Sr15Cu32MgO32 (C2) / B3LYP / mean atomic volume 15.5 Å3/atom